N on O's site in amorphous InGaZnO4 of low density (5.24 g/cm³), mean over sites, Fermi level at the conduction band minimum, against ½N2 and ½O2
functional: HSE
remark: a learned potential made the glass; not checked against measurements, and a related check on crystals missed; a single hole may be bound too weakly
formation energy in charge state 0: 4.60 eV

elementary step NH3* → NH2* + H* on Ru(0001) precovered with 1.3 cyclopentadienyl groups per nm², periodic surface cell of 1.59 square nanometres
functional: RPBE//rev-vdW-DF2
remark: any barrier to entering the layer is left out
ETS relative to the gas-phase reactant: 0.83 eV

a-SiO2 slab with 4.1 surface OH per nm², reaction O-[C5H13O2Si]* + Hf(OtBu)4 → O-Hf(OtBu)3* + [C5H13O2Si]OtBu (Hf(OtBu)4 = tetrakis(tert-butoxo)hafnium) at a full inhibitor layer of trimethoxy(propyl)silane (bound by Si(nPr)(OMe)3 + H* → SiC5H13O2* + CH4O; 2.8 per nm²), less one molecule per cell,, 1.45 nm² periodic slab model
functional: r²SCAN+rVV10
remark: not checked against measurements; an unconfirmed saddle; crowded by its periodic images; one patch of a glass that a learned potential made; the slab has a lower form
ΔE‡ (from the adsorbed state): 2.29 eV

bare amorphous HfO2 surface, etch step *HfBr3 + HBr(g) → *HfBr3-Br + H (on 1 O) (HBr splitting its H-Br bond; once the site has reacted with 3 HBr), in-plane supercell area: 1.19 nm2
functional: ωB97M-V//r²SCAN+rVV10
remark: not checked against measurements; a higher saddle may lie on the way; a lower path may exist; a surface atom is also pulled from its site; one patch of a glass that a learned potential made; other bonds change too; the product isn't quite the equation's; the saddle covers only a later part of the step; the saddle covers only part of the step; the saddle may be that of another motion
reverse activation barrier, Ea,rev: 0.82 eV